[optB88-vdW] La2IrRu2Ni (C2/m): volume = 19 Å³ per atom
[DFT (PBEsol)] lanthanum monogermanide (LaGe) (Cmcm): density of states within about 0.2 eV of the Fermi level = 0.892 states/eV per atom, mean Fermi velocity = 3.027 10⁵ m/s, shear modulus (Hill average) = 39.12 GPa, Young's modulus (Hill average) = 98.58 GPa, Poisson's ratio (Hill average) = 0.260, longitudinal speed of sound in a polycrystal = 4.224 km/s